First-principles data

## Mg-substituted ZnO in the layered hexagonal phase, kept flat, with Mg at 16.7% cation-site occupancy, clamped to the wurtzite phase's (0001) plane at +3% biaxial strain, one quasi-random Zn40Mg8O48 cell
HSE06 on r2SCAN+rVV10 geometries results
remark: not checked against measurements
valence band offset (this phase's VBM minus the wurtzite film's, aligned on the anions): 0.09 eV
conduction band minimum relative to that of the wurtzite film, aligned at the anions: 0.40 eV

## amorphous multicomponent oxide with In, Ga and Zn cations in a mole ratio of 2:2:1, In atom (neighbours O at 2.11, 2.12, 2.16, 2.19, 2.23 and 2.34 Å; nearest metal Ga at 3.03 Å), defect-free, quenched sample 7
HSE06 ΔSCF on r2SCAN geometries results
remark: not checked against measurements; a learned potential made the glass
In 3d chemical shift in binding energy, referenced to the average of all In sites in the defect-free film: -0.20 eV

## amorphous indium gallium oxide with an atomic In:Ga ratio of 3:1, O atom (bonded to 1 In and 2 Ga at 1.86 to 2.11 Å), defect-free, quenched sample 4
r2SCAN with semicore states results
remark: such values missed their lab check; a learned potential made the glass
¹⁷O QCC (C_Q): 3.07 MHz

## silanol-terminated alpha-cristobalite SiO<sub>2</sub> (101) surface, 4.9 OH nm⁻², all single silanols, etch step (*CH2)(*O)2SiF + CH3F(g) → (*O)2SiF2 + *CH2(CH3) (CH3F breaking the Si-C back bond; CH2 in place of one of the site's O neighbours), 1.63 nm² cell
RPBE//r2SCAN+rVV10 results
remark: not checked against measurements; the product probably lies well above its usual form
energy of reaction, separated reactants to product: 0.01 eV

## 4H-SiC (space group #186), Cu substitutional on Si (CuSi), 4H polytype, hexagonal (h) Si site, neutral, 3 unpaired electrons
r2SCAN + T-matrix results
remark: not checked against measurements; leaves out scattering by the defect's spin or reorientation
phonon-scattering resonance frequency f<sub>res</sub>: 5.2 THz

## amorphous multicomponent oxide with In, Ga and Zn cations in a mole ratio of 4:2:3, O atom (of a hydroxyl; neighbours Zn at 1.93 Å (which has 4 O), Zn at 2.20 Å (4 O), In at 2.37 Å (3 O); H at 0.994 Å; 0.99 Å from the defect) at interstitial H (charge -1; as a hydroxyl; nearest metals Zn at 2.5 Å, Zn at 2.5 Å, In at 2.6 Å, In at 2.9 Å and In at 3.0 Å)
LAK on r2SCAN geometries results
remark: such values missed their lab check; a learned potential made the glass; it may ionize in a larger cell; metals trap two of the electrons, and in HSE06 such forms are almost never as stable as charge +1
¹⁷O QCC (C_Q): -4.74 MHz
quadrupolar asymmetry parameter η<sub>Q</sub>: 0.28

## polar o-phase (Pca21) HfO<sub>2</sub> (100) film with 6 layers of metal ions and vacuum on both sides, polar axis c, 2×1 cell, bare
r2SCAN+rVV10 results
remark: not checked against measurements
vertical distance from cation layer 1 to cation layer 2, counted from the surface and averaged over the upper and lower faces: 2.649 Å
vertical distance from cation layer 2 to cation layer 3, counted from the surface and averaged over the upper and lower faces: 2.638 Å
vertical distance from cation layer 3 to cation layer 4, counted from the surface and averaged over the upper and lower faces: 2.629 Å

## Al5W (space group P6322), Al vacancy, site of multiplicity 6 and symmetry .2.
r2SCAN results
relaxation volume in a 216-site supercell: -3.9 Å3

## the aqueous cleavage of the Si-O bond of Si(OSiH3)F2-OSiH3 (a cluster model of SiO2) by H2PO4⁻, 3 further explicit waters, etchant at 1 mol/L, a second alternative to the lowest path found, associative path
r2SCAN-D4/SMD//B3LYP-D4 results
remark: this method missed its lab check
activation free energy at 25 °C (largest rise from the reactants or any earlier minimum): 41.3 kJ/mol

## gaseous trimethylaluminium dimer (Al2Me6), Al atom (bonded to 4 C; one of 2 alike), isolated molecule
r2SCAN on r2SCAN+rVV10 geometries results
ground-state partial charge on Al from Bader analysis: 2.29 e
net Bader charge of the core-ionized aluminum atom, core-hole charge included: 2.27 e

## single Ti atom adsorbed on a suspended 2H-MoTe<sub>2</sub> monolayer
r2SCAN+rVV10 + SOC results
remark: the same atoms are lower as another defect; such values missed their lab check
(0/−) CTL above the VBM: 1.24 eV
(0/−) CTL below the CBM: -0.20 eV
vacuum-referenced (0/-1) charge transition level: -3.70 eV

## Cu<sub>2</sub>O(100) surface bearing 5.6 bridging OH groups per nm², representing the native oxide of copper, reaction HfCp(NMe2)3 → Hf(C5H5)(NMe2)2* + NMe2* (with further changes of bonds; HfCp(NMe2)3 = (cyclopentadienyl)tris(dimethylamido)hafnium), 1.43 nm² cell, gas at 10 Pa
transition-state theory on HSE06-D3(BJ)//r2SCAN+rVV10 results
remark: r2SCAN+rVV10 missed its lab check on sticking probabilities; a lower path may exist; with estimated vibrations
common logarithm of the forward reaction rate coefficient (per second, from the adsorbed state) at 250 °C: 4.5